Calculated properties

formula, symmetry, system, functional, surface energy σ [J/m^2]
YTaGe (100), "P4/nmm, #129", d_slab = 10.0 Å, r2SCAN+SOC, 1.90